DFT results

Within HSE06, Ga on Zn's site next to a vacancy of Zn in InGaZnO4 (P2/m) (Ga and Zn ordered in rows, charge 0, spin 1/2, about Cs symmetry, nucleus: In with 6 O at 2.14 to 2.22 Å, 3.98 Å from the atom with the most spin) (remark: this charge is never the stable one) is found to have an indium-115 quadrupole coupling constant eQV_zz/h of 155 MHz, an EFG asymmetry (V_xx − V_yy)/V_zz of 0.60 and a spin density integrated over the atom's Voronoi cell of 0.000 electrons.

Si substituting for C close to the interface between SiO2 and 4H-SiC(11-20) (6.8 Å into the 4H-SiC from interface 2, at a site bonded to 4 Si) was studied in HSE06 (remark: one site in one model), where its net spin magnetic moment in charge state +2 equals 2 μ_B, its shortest bond distance from the Si atom, to a neighboring Si, charge state +2 equals 2.164 angstrom, its intrinsic atomic orbital charge, Si atom, q = +2 equals -0.01 e and its largest Hirshfeld atomic magnetic moment, on Si, in charge state +2 equals 0.42 μ_B.